Computed values

- Sn₃Ir₃Si₄ (space group Im3̄m, cubic): DFT (PBE) formation energy -0.34 eV per atom
- MnZnTe₂ (space group P4̄m2, tetragonal): r2SCAN meta-GGA formation energy -0.57 eV per atom
- LiMgPdSn-type AlNiCoMn: r2SCAN meta-GGA formation energy -0.50 eV per atom
- FeTaAs₄ (space group Cm, monoclinic): DFT (PBE) formation energy -0.20 eV per atom
- Cs4RaU3O12 (space group Fmm2): r²SCAN+rVV10 formation energy -2.99 eV per atom
- SrI (strontium monoiodide) (space group Ibam, orthorhombic): r²SCAN+rVV10 formation energy -1.34 eV per atom
- L21 SnCuNi₂: DFT (PBE) formation energy -0.12 eV per atom
- Au₄I₃Cl (space group Cmm2, orthorhombic): rev-vdW-DF2 formation energy -0.06 eV per atom
- NbSr₂N₃ (space group C2/c, monoclinic): HSE06 hybrid DFT formation energy -1.12 eV per atom
- Re₂La₃N₇ (space group I4/mmm, tetragonal): r2SCAN meta-GGA formation energy -0.74 eV per atom
- LiKS (space group P6₃/mmc, hexagonal): r2SCAN meta-GGA formation energy -1.38 eV per atom
- Au₃Ag₃K₂S₄ (space group P3̄m1, trigonal): r2SCAN meta-GGA formation energy -0.48 eV per atom
- VScCl₂F₄ (space group P1, triclinic): r²SCANh formation energy -3.23 eV per atom
- Zn₃Ca₂SiP₂ (space group P6₃/mmc, hexagonal): r2SCAN meta-GGA formation energy -0.72 eV per atom
- PdMnCl₆ (space group R3̄, rhombohedral): r²SCAN+U formation energy -0.87 eV per atom
- Ni2In-type dicobalt germanide: r2SCAN meta-GGA formation energy 0.07 eV per atom
- Pd₂MnYSb₂ (space group P4̄m2, tetragonal): DFT (PBE) formation energy -0.62 eV per atom
- Ta₂PdS₆ (space group C2/m, monoclinic): r2SCAN meta-GGA formation energy -0.93 eV per atom
- CsBiKrF6 (space group F-43m): r2SCAN meta-GGA formation energy -2.13 eV per atom
- PdLaGe (space group I4₁md, tetragonal): r2SCAN meta-GGA formation energy -1.01 eV per atom
- Li2HgPd2O4 (space group C2/m): r2SCAN meta-GGA formation energy -1.02 eV per atom
- SmNiO₃H (space group Pmc2₁, orthorhombic): r²SCAN+U formation energy -2.20 eV per atom
- MnRb₃O₄ (space group P2₁/m, monoclinic): r²SCAN+U formation energy -1.76 eV per atom
- Mg₂Tb (space group P6/mmm, hexagonal): DFT (PBE) formation energy -0.08 eV per atom